DFT results

TaMoRu3Co3 in P4mm / DFT-PBEsol / formation energy: -0.11 eV/atom
KLiS in P4/nmm / DFT (LDA) / computed band gap: 3.25 eV
GaAgSr in Imm2 / SCAN (remark: doubtful: it includes the strain energy of another functional's geometry) / formation energy: -0.46 eV/atom
Mn2Sr2OTe2F2 in I4/mmm, -1.5% uniaxial strain along [110], other dimensions held / DFT-HSE06 / computed band gap: 2.32 eV